Task: estimate the r2SCAN meta-GGA result for FeGa4Ir2 (C2/m).
Answer: net spin moment 0.4 μ_B/atom

Q: What does r2SCAN meta-GGA give for a (001) film of Ca2PtAs2 (about 10 Å thick (on the ordered crystal's own axes), with Sb for the outermost As)?
A: The D(E) averaged from about 0.2 eV below to about 0.2 eV above EF is 0.402 states/eV per atom.

Task: estimate the r2SCAN meta-GGA result for chalcopyrite copper aluminum sulfide.
Answer: cell length a 5.294 Å and lattice parameter c 10.46 Å
In experiments on it, a = 5.323, c = 10.44 Å (chalcopyrite, 298 K).

Task: estimate the r2SCAN meta-GGA result for the point defect Sn_{Al} in Al4BaZn3 (P4/mmm) (1 of 16 replaced).
Answer: D(E) averaged from about 0.4 eV below to about 0.4 eV above EF 0.308 states/eV per atom

Q: What does GGA-PBEsol give for Ba3Sr2Nb4O15 (P3m1) (remark: doubtful: the cell and its end members may not have kept one structure)?
A: The excess enthalpy over a mechanical mixture of P-3m1 Ba5Nb4O15 and P-3m1 Sr5Nb4O15 is 7.834 meV atom⁻¹.

Q: What does r2SCAN meta-GGA give for the (100) surface of TiRhPtAu (I-4m2) (5.9 Å film)?
A: The electron work function is 4.7 eV.

Task: estimate the HSE06 hybrid DFT result for Zr6PtPd (I4/mmm).
Answer: calculated band gap 0.0 eV

Q: What does optPBE-vdW give for a sheet of Se2Te (R-3m) (5 layers thick)?
A: The calculated band gap is 0.2 eV.

Q: What does HSE06 hybrid DFT give for the (110) surface plane of zircon-type thulium orthovanadate (5.0 Å thick film)?
A: The net spin moment is 0.3 μ_B/atom.

Task: estimate the HSE12 result for the (100) surface plane of Ag3CuIn (Pnma) (13.9 Å thick film) (remark: doubtful: it includes the strain energy of another functional's geometry).
Answer: surface energy per unit area 1.1 J m-2

Q: What does HSE06 hybrid DFT give for the (010) surface plane of GaIn3P3Sb (Amm2) (8.4 Å thick film)?
A: The mean distance to the closest neighbouring atom is 2.504 Å, the slab thickness between the outermost nuclei is 8.547 Å and the shortest interatomic distance is 2.421 Å.

Q: What does r2SCAN meta-GGA give for a (100) film of Cu2Si2Yb (roughly 8 Å in thickness, outermost Cu sites occupied by Ag)?
A: The electron work function is 4.3 eV.

Q: What does vdW-DF3-opt2 give for In5Se8 (I-4m2)?
A: The D(E) averaged from about 0.4 eV below to about 0.4 eV above EF is 0.572 states/eV per atom.

Task: estimate the SevenNet-l3i5 (machine-learned potential) result for AuCu4Zn4 (I4/mmm).
Answer: VRH shear modulus G 16.76 GPa, Hill Young's modulus EH 48.04 GPa, single-crystal elastic constant C11 149.0 GPa, single-crystal elastic constant C12 103.1 GPa, single-crystal elastic constant C13 107.1 GPa and single-crystal elastic constant C33 141.2 GPa

Q: What does r2SCAN+D3(BJ) give for a sheet of FIrS (P3m1) (2 layers thick)?
A: The energy of cleavage is 0.5 J m-2.

Q: What does r2SCAN+D3(BJ) give for the (10-10) surface plane of CaO2Zn (P3_121) (6.3 Å thick film)?
A: The surface energy per unit area is 1.3 J m-2.

Q: What does TM give for the (001) surface plane of YS2 (yttrium disulfide) (P2_1/c) (7.7 Å thick film)?
A: The calculated lowest direct bandgap is 2.134 eV.

Q: What does PET-OMat-S+D3(BJ) (machine-learned potential) give for Ba4Bi2S (C2/m)?
A: The formation energy from the elements is -1.2 eV per atom.

Q: What does MACE-MPA-0 (machine-learned potential) give for a neutral Y vacancy (site 1 of 2) in SrY2Te4 (P2/m) (28-atom cell, from the pure elements)?
A: The defect formation enthalpy ΔHf is 5.5 eV.

Q: What does GGA-PBEsol give for the point defect H_{i}^{×} in Hf2Sc7 (P-31m) (27-atom simulation cell)?
A: The D(E) averaged from about 0.4 eV below to about 0.4 eV above EF is 1.471 states/eV per atom.

Q: What does HSE06 hybrid DFT give for the (001) surface of La3Pt3P2 (Cmcm) (7.7 Å film) (remark: doubtful: it includes the strain energy of another functional's geometry)?
A: The surface energy per unit area is 1.1 J m-2.

Task: estimate the r2SCAN meta-GGA result for the point defect Sn_{Bi} in Bi2Hf6V (P31m) (1 of 6 replaced).
Answer: D(E) averaged from about 0.4 eV below to about 0.4 eV above EF 0.725 states/eV per atom

Task: estimate the GGA-PBEsol result for CoGe2LaSi (Fmm2).
Answer: incompressibility 113 GPa

Task: estimate the GGA-PBEsol result for Al2B2GaN5 (Imm2).
Answer: VRH shear modulus G 160.5 GPa, Hill Young's modulus EH 396.1 GPa, Poisson's ratio from the Hill-averaged bulk and shear moduli 0.234, Vickers hardness HV from an empirical formula 24.24 GPa and isotropic aggregate VP 10.55 km s⁻¹